HSE06-D3(BJ)//r2SCAN+rVV10 with a ωB97M-V cluster correction gives the reaction O-H* + SiH3(NSi2H6) → O-SiH2(NSi2H6)* + H2 (first ligand exchange) on α-cristobalite SiO2(101) at a hydroxyl coverage of 4.9 nm⁻² (one OH per silanol Si) (slab area 1.63 nm² per cell) (remark: not checked against measurements) an E(pre-reaction complex) − E(surface) − E(gas-phase reactant) of -0.65 eV, an overall reaction energy ΔE (isolated reactants → isolated products) of -1.56 eV and an energy of the adsorbed products relative to the separated reactants, prior to desorption of -1.44 eV. ωB97M-V//r2SCAN+rVV10 gives the reaction SiH4(g) + Cl* → H* + SiH3Cl(g) (exchange with a surface group; the two bonds swap partners) at a surface Si atom on Cl-covered Si(110) (1.25 nm² cell) (remark: not checked against measurements; includes the strain of a crowded layer) an adsorption energy before reaction, E(adsorbed) − E(separated) of -0.19 eV, a reaction energy ΔE, separated reactants → separated products of -0.44 eV, a ΔE_rxn from the separated reactants to the adsorbed products, prior to desorption of -0.72 eV and a product desorption energy of 0.28 eV.